DFT results

| formula | symmetry | system | theory | remark | result |
|---|---|---|---|---|---|
| SrLa | R-3m, no. 166 | - | AM05 | - | density of states within about 0.2 eV of the Fermi energy 1.683 states/eV per atom; average v_F 2.615 10⁵ m/s; Voigt–Reuss–Hill shear modulus 10.59 GPa; polycrystalline Young's modulus (Hill) 27.34 GPa; energy per atom referenced to the Cmmm structure -11.32 meV atom⁻¹; VRH Poisson's ratio 0.290 |
| SnAl2HfO6 | P4/mmm | - | HSE06@PBE | - | calculated bandgap energy 2.80 eV |
| Ba3EuSi8 | Cmmm, no. 65 | - | PBEsol | - | density ρ 4.669 g/cm^3; avg. NN distance r_NN 2.681 Å; cell length a 8.302 Å; b-axis length 9.640 Å; cell parameter along the c axis 7.009 Å; average distance from the Eu site to its 12 nearest neighbors 3.349 Å |
| ordered Ge1.5SnSi0.5N4 | Pm, no. 6 | +1% strain applied along the [100] axis | HSE06@PBE | - | calculated bandgap energy 2.78 eV |
| HgAsSe2 | R-3m, no. 166 | - | PBEsol | - | elastic stiffness constant C44 -4.80 GPa |
| NbRuRhCo | Pmmm, no. 47 | - | r2SCAN | - | calculated bandgap energy 0.00 eV |
| PtAuSn8 | C222, no. 21 | - | SevenNet-0 (machine-learned potential) | - | Voigt–Reuss–Hill shear modulus 8.61 GPa; polycrystalline Young's modulus (Hill) 24.51 GPa |
| ScTaNb2Mn2 | Imm2 | - | PBEsol | - | density of states within about 0.2 eV of the Fermi energy 0.718 states/eV per atom |
| Hf5SiN8 | I-4 | at 2 GPa | PBE | - | V/N 12.9 Å³/atom |
| Ca3SiSe | P3m1, no. 156 | - | r2SCAN | - | V/N 28.8 Å³/atom |
| Sr2ZrRuO6 | C2/m, no. 12 | uniaxially strained by -2.4% along [001], zero transverse strain | WC | - | calculated bandgap energy 0.00 eV |
| FeRhPtAl | Pmmm, no. 47 | - | PET-OMat-S (machine-learned potential) | - | V/N 14.0 Å³/atom |
| HfNbO4 | I-4m2, no. 119 | - | PBEsol | - | density of states within about 0.2 eV of the Fermi energy 0.701 states/eV per atom; Voigt–Reuss–Hill shear modulus 23.75 GPa; polycrystalline Young's modulus (Hill) 68.09 GPa; elastic stiffness constant C11 274.4 GPa; elastic stiffness constant C12 221.6 GPa; elastic stiffness constant C13 156.5 GPa |
| ordered W0.5Mo0.5S2 | - | two-dimensional crystal, in-plane uniaxial ε = -1%, ⊥ shortest lattice translation | PBEsol | doubtful | m_e* 0.46 mₑ |
| GaB2As2Sb | P3m1, no. 156 | - | LDA | - | elastic stiffness constant C33 240.6 GPa; elastic stiffness constant C44 65.52 GPa; VRH Poisson's ratio 0.208; empirical-model Hv 11.12 GPa; aggregate compressional wave velocity V_P 5.926 km/s; transverse elastic wave velocity in the polycrystal 3.597 km/s |
| Ba2AgSb | Fm-3m | +0.5% biaxial strain in the (110) plane | PBE | - | density ρ 5.716 g/cm^3; avg. NN distance r_NN 3.613 Å; smallest first-neighbour distance of antimony 3.615 Å; longest Sb–X distance (X = first-shell neighbor) 3.632 Å; perpendicular strain ε_⊥ along the (110) normal -0.335 % |
| ZrHfCN | Cm, no. 8 | +3% (010) biaxial strain, out-of-plane dimension fixed | revPBE | - | density of states within about 0.2 eV of the Fermi energy 0.265 states/eV per atom; ΔE vs. the undeformed cell 38.14 meV atom⁻¹; mean in-plane stress (negative in compression) 15.12 GPa |
| Pb2Bi2Se5 | P-3m1, no. 164 | - | LDA | - | ΔE_f -0.45 eV/atom |
| Fe5B2Sn | I4/mcm, no. 140 | - | PET-OMat-S (machine-learned potential) | - | lowest zone-centre optic mode frequency (negative when imaginary) 88.74 cm^-1 |
| La2Au2SnAs | P-6m2, no. 187 | -2% equibiaxial strain in (0001) | PBE | - | perpendicular strain ε_⊥ along the (0001) normal 3.201 % |
| Li4Au2GaPb | R3m | - | MACE-MPA-0 (machine-learned potential) | without LO-TO splitting | highest optical phonon frequency at Γ 343 cm^-1 |
| SnReS4 | P3m1, no. 156 | - | vdW-DF2 | - | magnetic moment per atom 0.14 μB per atom |
| GaSe | - | two-dimensional crystal, uniaxial strain of +1% parallel to the shortest primitive vector | PW91 | - | conduction band minimum below the vacuum level 4.14 eV |
| WMoAl10 | P312 | - | EAM (force field) | - | Voigt–Reuss–Hill shear modulus 20.83 GPa; polycrystalline Young's modulus (Hill) 56.79 GPa; elastic stiffness constant C11 107.1 GPa; elastic stiffness constant C12 60.74 GPa; elastic stiffness constant C13 45.22 GPa; elastic stiffness constant C33 107.1 GPa |